Simulation summary

Compound	Symmetry	Case	Theory	Remark	Result
CaGeO3 perovskite	Pnma	Ge on Ca's site	r2SCAN with HSE06 band edges	further charges may be stable	ZPL energy for hole capture by the 0 charge state 2.33 eV; reorganisation energy λ for hole capture by a centre of charge 0 1.39 eV; average vibrational quantum for hole capture by a center of charge 0 41 meV; Huang–Rhys factor (lower bound) for hole capture in the 0 charge state 34.0; classical activation barrier to radiationless hole capture at a centre of charge 0 0.16 eV; photoluminescence peak energy for radiative recombination of a valence-band hole with the defect in charge state 0 0.94 eV
ferroelectric orthorhombic HfO2	-	complex of a Sr substitutional on Hf and a Mg substitutional on Hf	HSE06 hybrid DFT	-	total magnetic moment in charge state -4 0 Bohr magnetons
Sb3Tb4	I-43d, #220	dilute Fe solute	r2SCAN+rVV10	it replaces Sb; 4f moments left out	dissolution energy at saturation 1.02 eV; change in volume on solute incorporation -4.5 Å³ per solute atom; impurity moment μ_imp 2.5 Bohr magnetons
MoO4Ta(010) surface	Cmmm, #65	O-terminated, with TaMoO2 beneath, from the bulk band edges	r2SCAN+U	-	electron affinity χ 4.23 eV
4H-BaO3Ru(10-10) surface	-	terminated by a half layer of Ba2O2, with 2 O beneath	r2SCAN meta-GGA	-	scalar surface stress ½ Tr f (positive if tensile) 0.0 N/m
PbSnTe2(10-11) surface	R-3m, #166	terminated by a half layer of Sn, with Te beneath, from the bulk band edges	HSE06 hybrid DFT	-	electron affinity χ 3.79 eV
Si	-	complex of a substitutional Se impurity and a substitutional Au impurity	HSE06 hybrid DFT	-	total magnetic moment in charge state +2 1 Bohr magnetons; total magnetic moment in charge state 0 1 Bohr magnetons; total magnetic moment in charge state -1 0 Bohr magnetons
Ba8Ni6N7	C2/c	(010) surface, ending in 2 Ba over 2 N, from the bulk band edges	r2SCAN meta-GGA	-	ionization potential 2.34 eV